First-principles data

Task: estimate the r2SCAN on HSE06 geometries result for Cd replacing Si in 4H-carborundum (4H polytype, charge 0, spin 1, on the hexagonal site of Si, about Cs symmetry, nucleus: C with 4 Si at 1.88 to 1.89 Å, 2.89 Å from the atom with the most spin, mean of 2 alike).
Answer: N↑ − N↓ in the atom's Voronoi cell 0.074 electrons

Q: What does r2SCAN on HSE06 geometries give for a pair made of Y replacing Hf and C replacing O in baddeleyite-type hafnium(IV) oxide (charge +2, spin 1/2, on the O site with 3 Hf at a mean 2.08 Å, about C1 symmetry, nucleus: Hf with 6 O at 2.03 to 2.28 Å and 1 C at 2.52 Å, 2.52 Å from the atom with the most spin)?
A: The N↑ − N↓ in the atom's Voronoi cell is 0.050 electrons.